First-principles data

Zn3LaSrNaO6 in P1 was studied in r2SCAN, where its rigidity modulus equals 31 GPa and its elastic modulus equals 85 GPa.

Within r2SCAN, BeMg2N2 in R-3m is found to have a rigidity modulus of 48 GPa and an elastic modulus of 125 GPa.

Ba3Be4Si4B4O21 in P21 was studied in r2SCAN, where its rigidity modulus equals 87 GPa and its elastic modulus equals 208 GPa.

Within r2SCAN, NF3 in P63mc is found to have a rigidity modulus of 2 GPa and an elastic modulus of 5 GPa.